Computed values

At the r²SCAN level, SnPb3Zr5 (P63/mcm, hexagonal) shows a plasma energy ħω_p (r2SCAN) of 2.87 eV, a line resistivity at 8 nm linewidth and 300 K (square cross-section, r2SCAN) of 40.5 uOhm cm, a phonon contribution to the resistivity at 77 K (Ziman formula, r2SCAN meta-GGA) of 8.85 uOhm cm, a Drude relaxation time at room temperature of 11.94 fs, a r2SCAN phonon-limited TCR at room temperature of 0.353 % per K and a ratio of the largest to the smallest principal resistivity calculated with r2SCAN of 2.45.
At the r²SCAN level, Ni3Pr2Ge5 (Ibam, orthorhombic) shows a plasma energy ħω_p (r2SCAN) of 3.23 eV, a line resistivity at 8 nm linewidth and 300 K (square cross-section, r2SCAN) of 40.0 uOhm cm, a phonon contribution to the resistivity at 77 K (Ziman formula, r2SCAN meta-GGA) of 5.28 uOhm cm, a Drude relaxation time at room temperature of 15.2 fs, a r2SCAN phonon-limited TCR at room temperature of 0.357 % per K and a ratio of the largest to the smallest principal resistivity calculated with r2SCAN of 2.25.
According to r²SCAN, rock-salt LaSe (Fm-3m, cubic) has a plasma energy ħω_p (r2SCAN) of 5.46 eV, a line resistivity at 8 nm linewidth and 300 K (square cross-section, r2SCAN) of 34.6 uOhm cm, a resistivity due to phonon scattering at 77 K, calculated with Ziman's formula of 4.45 uOhm cm, a r2SCAN Drude scattering time τ at room temperature of 7.4 fs, a r2SCAN phonon-limited TCR at room temperature of 0.346 % per K and a ratio of the largest to the smallest principal resistivity calculated with r2SCAN of 1.00.
At the r²SCAN level, ordered HoGe0.25Si0.75 (Pmm2, orthorhombic) shows a plasma energy ħω_p (r2SCAN) of 3.88 eV, a line resistivity at 8 nm linewidth and 300 K (square cross-section, r2SCAN) of 17.2 uOhm cm, a phonon contribution to the resistivity at 77 K (Ziman formula, r2SCAN meta-GGA) of 3.60 uOhm cm, a r2SCAN Drude scattering time τ at room temperature of 13.0 fs, a temperature coefficient of the phonon-limited resistivity at room temperature of 0.373 % per K and a ratio of the largest to the smallest principal resistivity calculated with r2SCAN of 6.27.
According to the bands' velocities (r2SCAN, with PBEsol's spin-orbit correction), TaW3 (Immm) has a plasma energy ħω_p (r2SCAN) of 6.14 eV.
As measured, W (Im-3m) has a plasma energy of 6.4 eV. At the the bands' velocities (r2SCAN, with PBEsol's spin-orbit correction) level, W (Im-3m) shows a plasma energy ħω_p (r2SCAN) of 6.77 eV.
According to r²SCAN, La4GaTe3 (P2/c) has a plasma energy ħω_p (r2SCAN) of 2.48 eV, a line resistivity at 8 nm linewidth and 300 K (square cross-section, r2SCAN) of 92.2 uOhm cm, a phonon contribution to the resistivity at 77 K (Ziman formula, r2SCAN meta-GGA) of 9.35 uOhm cm, a r2SCAN Drude scattering time τ at room temperature of 16.2 fs, a r2SCAN phonon-limited TCR at room temperature of 0.348 % per K and a ratio of the largest to the smallest principal resistivity calculated with r2SCAN of 1.18.
According to the bands' velocities (r2SCAN, with PBEsol's spin-orbit correction), TaVC (P3m1) has a plasma energy ħω_p (r2SCAN) of 2.62 eV.
According to the bands' velocities (r2SCAN, with PBEsol's spin-orbit correction), hP12-WB2 has a plasma energy ħω_p (r2SCAN) of 5.53 eV.
According to the bands' velocities (r2SCAN, with PBEsol's spin-orbit correction), AlPtCa (Pnma, orthorhombic) has a plasma energy ħω_p (r2SCAN) of 3.53 eV.
According to the bands' velocities (r2SCAN, with PBEsol's spin-orbit correction), Ti3SnN2 (P63/mmc) has a plasma energy ħω_p (r2SCAN) of 3.67 eV.
At the the bands' velocities (r2SCAN, with PBEsol's spin-orbit correction) level, AlRe4Ti5 (R-3m, rhombohedral) (spin-orbit: if heavy) shows a plasma energy ħω_p (r2SCAN) of 2.43 eV.
According to r²SCAN, ZrSc8N6 (R-3, rhombohedral) has a plasma energy ħω_p (r2SCAN) of 3.22 eV, a line resistivity at 8 nm linewidth and 300 K (square cross-section, r2SCAN) of 31.7 uOhm cm, a phonon contribution to the resistivity at 77 K (Ziman formula, r2SCAN meta-GGA) of 1.19 uOhm cm, a Drude relaxation time at room temperature of 19.5 fs, a r2SCAN phonon-limited TCR at room temperature of 0.473 % per K and a ratio of the largest to the smallest principal resistivity calculated with r2SCAN of 5.85.
According to r²SCAN, Sc6O5 (C2/m, monoclinic) has a plasma energy ħω_p (r2SCAN) of 3.14 eV, a line resistivity at 8 nm linewidth and 300 K (square cross-section, r2SCAN) of 92.0 uOhm cm, a phonon contribution to the resistivity at 77 K (Ziman formula, r2SCAN meta-GGA) of 8.08 uOhm cm, a Drude relaxation time at room temperature of 5.81 fs, a r2SCAN phonon-limited TCR at room temperature of 0.406 % per K and a ratio of the largest to the smallest principal resistivity calculated with r2SCAN of 1.40.
At the the bands' velocities (r2SCAN, with PBEsol's spin-orbit correction) level, BePd6Sb2 (P-62m, hexagonal) shows a plasma energy ħω_p (r2SCAN) of 4.14 eV.
According to r²SCAN, Re2CaSi2 (Imma, orthorhombic) has a plasma energy ħω_p (r2SCAN) of 3.36 eV, a line resistivity at 8 nm linewidth and 300 K (square cross-section, r2SCAN) of 39.0 uOhm cm, a phonon contribution to the resistivity at 77 K (Ziman formula, r2SCAN meta-GGA) of 5.45 uOhm cm, a r2SCAN Drude scattering time τ at room temperature of 10.4 fs, a temperature coefficient of the phonon-limited resistivity at room temperature of 0.378 % per K and a ratio of the largest to the smallest principal resistivity calculated with r2SCAN of 6.83.
At the r²SCAN level, Os2ZrSc (Fm-3m, cubic) shows a plasma energy ħω_p (r2SCAN) of 6.25 eV, a line resistivity at 8 nm linewidth and 300 K (square cross-section, r2SCAN) of 14.8 uOhm cm, a phonon contribution to the resistivity at 77 K (Ziman formula, r2SCAN meta-GGA) of 0.74 uOhm cm, a r2SCAN Drude scattering time τ at room temperature of 25.1 fs, a temperature coefficient of the phonon-limited resistivity at room temperature of 0.367 % per K and a ratio of the largest to the smallest principal resistivity calculated with r2SCAN of 1.00.
At the r²SCAN level, SnHf3C (Cmcm, orthorhombic) shows a plasma energy ħω_p (r2SCAN) of 3.89 eV, a line resistivity at 8 nm linewidth and 300 K (square cross-section, r2SCAN) of 24.9 uOhm cm, a phonon contribution to the resistivity at 77 K (Ziman formula, r2SCAN meta-GGA) of 4.87 uOhm cm, a r2SCAN Drude scattering time τ at room temperature of 11.5 fs, a r2SCAN phonon-limited TCR at room temperature of 0.371 % per K and an electrical resistivity anisotropy ratio (max/min) of 3.69.
At the r²SCAN level, Er5P4S (I4/m, tetragonal) shows a plasma energy ħω_p (r2SCAN) of 3.78 eV, a line resistivity at 8 nm linewidth and 300 K (square cross-section, r2SCAN) of 34.9 uOhm cm, a phonon contribution to the resistivity at 77 K (Ziman formula, r2SCAN meta-GGA) of 1.98 uOhm cm, a r2SCAN Drude scattering time τ at room temperature of 22.2 fs, a temperature coefficient of the phonon-limited resistivity at room temperature of 0.385 % per K and a ratio of the largest to the smallest principal resistivity calculated with r2SCAN of 1.08.
According to r²SCAN, Ga2Sc (Cmmm, orthorhombic) has a plasma energy ħω_p (r2SCAN) of 4.90 eV, a line resistivity at 8 nm linewidth and 300 K (square cross-section, r2SCAN) of 31.1 uOhm cm, a resistivity due to phonon scattering at 77 K, calculated with Ziman's formula of 3.62 uOhm cm, a r2SCAN Drude scattering time τ at room temperature of 9.4 fs, a r2SCAN phonon-limited TCR at room temperature of 0.361 % per K and a ratio of the largest to the smallest principal resistivity calculated with r2SCAN of 1.53.
According to r²SCAN, Ga4Cu4Hf3 (Immm, orthorhombic) has a plasma energy ħω_p (r2SCAN) of 3.54 eV, a line resistivity at 8 nm linewidth and 300 K (square cross-section, r2SCAN) of 38.2 uOhm cm, a phonon contribution to the resistivity at 77 K (Ziman formula, r2SCAN meta-GGA) of 5.26 uOhm cm, a r2SCAN Drude scattering time τ at room temperature of 14.3 fs, a r2SCAN phonon-limited TCR at room temperature of 0.351 % per K and a ratio of the largest to the smallest principal resistivity calculated with r2SCAN of 1.70.
At the r²SCAN level, TlZr2C MAX phase shows a plasma energy ħω_p (r2SCAN) of 3.88 eV, a line resistivity at 8 nm linewidth and 300 K (square cross-section, r2SCAN) of 22.2 uOhm cm, a phonon contribution to the resistivity at 77 K (Ziman formula, r2SCAN meta-GGA) of 2.05 uOhm cm, a r2SCAN Drude scattering time τ at room temperature of 21.9 fs, a r2SCAN phonon-limited TCR at room temperature of 0.393 % per K and an electrical resistivity anisotropy ratio (max/min) of 6.22.
According to r²SCAN, Th2CN (R-3m, rhombohedral) has a plasma energy ħω_p (r2SCAN) of 4.84 eV, a line resistivity at 8 nm linewidth and 300 K (square cross-section, r2SCAN) of 41.4 uOhm cm, a phonon contribution to the resistivity at 77 K (Ziman formula, r2SCAN meta-GGA) of 2.39 uOhm cm, a r2SCAN Drude scattering time τ at room temperature of 8.0 fs, a r2SCAN phonon-limited TCR at room temperature of 0.413 % per K and a ratio of the largest to the smallest principal resistivity calculated with r2SCAN of 1.23.
According to r²SCAN, Ir2NdP2 (P4/nmm, tetragonal) has a plasma energy ħω_p (r2SCAN) of 3.71 eV, a line resistivity at 8 nm linewidth and 300 K (square cross-section, r2SCAN) of 47.6 uOhm cm, a phonon contribution to the resistivity at 77 K (Ziman formula, r2SCAN meta-GGA) of 4.47 uOhm cm, a r2SCAN Drude scattering time τ at room temperature of 10.6 fs, a r2SCAN phonon-limited TCR at room temperature of 0.384 % per K and a ratio of the largest to the smallest principal resistivity calculated with r2SCAN of 2.08.
At the r²SCAN level, ThB6 (Pm-3m) shows a plasma energy ħω_p (r2SCAN) of 6.59 eV, a line resistivity at 8 nm linewidth and 300 K (square cross-section, r2SCAN) of 21.2 uOhm cm, a phonon contribution to the resistivity at 77 K (Ziman formula, r2SCAN meta-GGA) of 0.89 uOhm cm, a r2SCAN Drude scattering time τ at room temperature of 17.3 fs, a r2SCAN phonon-limited TCR at room temperature of 0.480 % per K and a ratio of the largest to the smallest principal resistivity calculated with r2SCAN of 1.00.
At the r²SCAN level, Cd8Ho3 (R-3m, rhombohedral) shows a plasma energy ħω_p (r2SCAN) of 2.89 eV, a line resistivity at 8 nm linewidth and 300 K (square cross-section, r2SCAN) of 56.9 uOhm cm, a phonon contribution to the resistivity at 77 K (Ziman formula, r2SCAN meta-GGA) of 7.75 uOhm cm, a Drude relaxation time at room temperature of 16.6 fs, a r2SCAN phonon-limited TCR at room temperature of 0.342 % per K and a ratio of the largest to the smallest principal resistivity calculated with r2SCAN of 2.87.
According to r²SCAN, La5B2N6 (C2/m, monoclinic) has a plasma energy ħω_p (r2SCAN) of 1.91 eV, a line resistivity at 8 nm linewidth and 300 K (square cross-section, r2SCAN) of 65.0 uOhm cm, a phonon contribution to the resistivity at 77 K (Ziman formula, r2SCAN meta-GGA) of 5.83 uOhm cm, a r2SCAN Drude scattering time τ at room temperature of 23.7 fs, a r2SCAN phonon-limited TCR at room temperature of 0.434 % per K and an electrical resistivity anisotropy ratio (max/min) of 6.87.
At the the bands' velocities (r2SCAN, with PBEsol's spin-orbit correction) level, V8Sn (I4/mmm) shows a plasma energy ħω_p (r2SCAN) of 3.40 eV.
According to the bands' velocities (r2SCAN, with PBEsol's spin-orbit correction), TaHfN (P4/nmm, tetragonal) has a plasma energy ħω_p (r2SCAN) of 4.80 eV.
At the the bands' velocities (r2SCAN, with PBEsol's spin-orbit correction) level, HgReTi2 (Fm-3m, cubic) (spin-orbit: if heavy) shows a plasma energy ħω_p (r2SCAN) of 3.25 eV.
According to r²SCAN, Hf2CS MAX phase (P63/mmc) has a plasma energy ħω_p (r2SCAN) of 3.41 eV, a line resistivity at 8 nm linewidth and 300 K (square cross-section, r2SCAN) of 35.5 uOhm cm, a phonon contribution to the resistivity at 77 K (Ziman formula, r2SCAN meta-GGA) of 1.67 uOhm cm, a r2SCAN Drude scattering time τ at room temperature of 29.6 fs, a temperature coefficient of the phonon-limited resistivity at room temperature of 0.418 % per K and a ratio of the largest to the smallest principal resistivity calculated with r2SCAN of 2.04.
According to r²SCAN, Zr6O2N (Pnnm) has a plasma energy ħω_p (r2SCAN) of 2.56 eV, a line resistivity at 8 nm linewidth and 300 K (square cross-section, r2SCAN) of 58.1 uOhm cm, a resistivity due to phonon scattering at 77 K, calculated with Ziman's formula of 7.68 uOhm cm, a r2SCAN Drude scattering time τ at room temperature of 11.0 fs, a r2SCAN phonon-limited TCR at room temperature of 0.394 % per K and a ratio of the largest to the smallest principal resistivity calculated with r2SCAN of 2.18.